DFT results

When an O atom (bonded to 4 In at 2.15 to 2.21 Å) in a-InGaZnO4 model prepared by cooling at 270 K/ps (defect-free quenched configuration #8) is calculated with r²SCAN (remark: such values missed their lab check; a learned potential made the glass), the quadrupole coupling C_Q of ¹⁷O is -1.67 MHz and the field-gradient asymmetry η is 0.81.
When the Σ99 (557)[1-10] symmetric tilt grain boundary in fcc Cu is calculated with r²SCAN (remark: this method missed its lab check; a lower structure may exist; may depend on the cell's size), the grain boundary energy is 0.643 J/m² and the excess volume per area is 0.03 Å.
We ran vdW-DF2 on BCl3 on clean W(110) (molecular adsorption, coverage 0.88 nm⁻²) (remark: the same calculation in r2SCAN+rVV10 missed its lab check; at best metastable, as a reacted form is lower in r2SCAN+rVV10) and found that its adsorption energy (negative if bound) is -1.08 eV.
When a surface O atom (bonded to 2 Hf, and to Si of the adsorbate; level with the adsorbate-free surface's top heavy atom) beside the adsorbed product of the step O-H* + SiMe3(NMe2) → O-SiMe3* + HNMe2 on hydroxyl-covered monoclinic HfO2(001) with a bridging OH density of 7.6 × 10¹⁴ cm⁻² (adsorption density 0.95 nm⁻²) is calculated with PBEsol ΔSCF on r²SCAN+rVV10 geometries (remark: its lab check passed, but had no case like this; the product may have lower forms), the core-level O 1s binding energy (from the vacuum level of the adsorbate-free surface, calibrated to one measured line) is 535.78 eV and the core-level O 1s binding-energy shift (relative to the substrate's own line) is 0.38 eV.
When the reaction SiMe3* → SiMe2* + Me* (further dissociation; following SiMe3(NMe2) → SiMe3* + NMe2*; the grafted Si is bonded to one Al of the surface) on bare Al(111) surface (in-plane supercell area 1.10 nm²) is calculated with transition-state theory on r²SCAN+rVV10 (remark: not checked against measurements), the log10 of the rate constant of crossing the barrier in s⁻¹ (from the start of the path, 100 °C) is -4.6, the log10 of the rate constant of crossing the barrier in s⁻¹ (from the start of the path, 200 °C) is -0.9, the log10 of the rate constant of crossing the barrier in s⁻¹ (from the start of the path, 300 °C) is 1.5 and the log10 of the rate constant of crossing the barrier in s⁻¹ (from the start of the path, 400 °C) is 3.1.
When the gas-phase reaction SiBr4 + NH3 → SiBr3(NH2) + HBr is calculated with ωB97M(2)//PBE0-D3(BJ) (remark: not checked against measurements; the barrier from the reactants' complex may be much higher), the activation enthalpy at 298 K (one step, from separated reactants) is 59.1 kJ/mol.
We ran DD-PBE0 on HSE06 geometries on the vacancy-F pair (VSi–FC) in 4H-SiC (4H polytype, charge -2, spin 1/2, on the hexagonal site of Si and the quasi-cubic site of C, about C1 symmetry, nucleus: Si with 4 C at 1.84 to 1.89 Å, 1.84 Å from the atom with the most spin) (remark: the isotropic part lacks core polarization) and found that its isotropic ²⁹Si hyperfine coupling a is 28.3 MHz and its axial ²⁹Si hyperfine coupling b (A∥ = a + 2b) is 0.68 MHz.
When TaH4⁺ → TaH3⁺ + H (gas phase) is calculated with ωB97M-V//ωB97X-D3(BJ) (remark: not checked against measurements), the dissociation energy at 0 K is 2.89 eV.
When the gas-phase reaction TaF4(OEt) → TaF3(OEt) + F is calculated with PBE0-D3(BJ), the bond dissociation enthalpy at 298 K is 569.7 kJ/mol and the reaction entropy at 298 K and 1 bar is 138 J/(mol K).
We ran r²SCAN+rVV10 on tetragonal (P42/nmc) ZrO2 with Se on 6.25% of the anion sites (supercell of Zr32O60Se4, σij = 0 for all components) (remark: the tetragonal cell is distorted, and is tetragonal only on average) and found that its effective coordination number of Zr is 6.1, its mean bond length of Zr is 2.147 Å, its effective coordination number of O is 3.2, its mean bond length of O is 2.146 Å, its effective coordination number of Se is 3.9 and its mean bond length of Se is 2.677 Å.
When a Ga atom (bonded to 4 O; 2.69 Å from the defect) at an O vacancy holding two H (charge +2; as one H on metal and a hydroxyl; the missing O was bonded to 3 Ga; nearest metals Ga at 1.6 Å, Ga at 2.0 Å, Ga at 2.7 Å, Ga at 3.4 Å and Ga at 3.4 Å) in a-Ga-Zn-O (cation ratio Ga:Zn = 2:1) is calculated with r²SCAN (remark: such values missed their lab check; a learned potential made the glass; includes a lasting rearrangement of the glass), the quadrupole coupling C_Q of ⁷¹Ga is -9.3 MHz and the field-gradient asymmetry η is 0.83.
When an O atom (bonded to 1 In and 3 Zn; 3.61 Å from the defect) at an O vacancy holding two H (charge +2; as one H on metal and a hydroxyl; the missing O was bonded to 1 In and 3 Zn; nearest metals Zn at 1.9 Å, Zn at 2.2 Å, In at 2.3 Å, Zn at 2.8 Å and Zn at 3.1 Å) in a-In-Zn-O (cation ratio In:Zn = 1:5) is calculated with LAK on r²SCAN geometries (remark: such values missed their lab check; a learned potential made the glass; the sign means little, as η is near 1), the quadrupole coupling C_Q of ¹⁷O is -1.10 MHz.
When the N-Au pair (NSi–AuSi) in Si-I (charge 0, spin 1, about C3v symmetry, nucleus: Si with 4 Si at 2.35 to 2.36 Å, 5.92 Å from the atom with the most spin, mean of 6 alike) is calculated with r²SCAN on HSE06 geometries (remark: the ground state is unsure; the isotropic part lacks core polarization), the isotropic ²⁹Si hyperfine coupling a is -13.4 MHz and the axial ²⁹Si hyperfine coupling b (A∥ = a + 2b) is -2.24 MHz.
When an unsupported (101) nanosheet comprising 5 cationic layers of m-ZrO2 (P21/c) (nothing adsorbed on either face) is calculated with r²SCAN+rVV10 (remark: not checked against measurements), the mean bond length of O bound to 2 cations (at the surface) is 1.99 Å, the mean Bader charge of O bound to 2 cations (at the surface) is -1.27 e, the mean bond length of O bound to 3 cations (at the surface) is 2.14 Å, the mean Bader charge of O bound to 3 cations (at the surface) is -1.32 e, the mean bond length of O bound to 4 cations (at the surface) is 2.18 Å and the mean Bader charge of O bound to 4 cations (at the surface) is -1.37 e.
When the aqueous-phase reaction between NH2OH and Si(OH)3(OSiF3) forming SiF3(ONH2) and Si(OH)4 (solutes in molecular (undissociated) form, 1 M in pure water, implicit solvation only) is calculated with LC-ωPBE-D3(BJ)/SMD//B3LYP-D4 (remark: checked against only a few measurements), the Gibbs energy of reaction at 25 °C is 21.9 kJ/mol.
We ran PBEsol ΔSCF on HSE06 geometries on a Si atom (bonded to 2 O at 1.62 to 1.63 Å and 2 Si at 2.40 to 2.43 Å; 1.4 Å from the defect's centre; 0.1 Å into the amorphous SiO2 from the interface) at an O vacancy (charge 0; 1.4 Å into the amorphous SiO2 from the interface) in a stack of SiO2 on (001) silicon (remark: atoms' shifts narrowly missed their lab check; one small model of the interface; the frozen core made Si's shifts 12% too large in test molecules) and found that its core-level Si 2p binding-energy shift (relative to the same atom without the defect) is -0.38 eV, its initial-state part of the Si 2p shift (relative to the same atom without the defect) is -0.06 eV and its final-state (screening) part of the Si 2p shift (relative to the same atom without the defect) is -0.32 eV.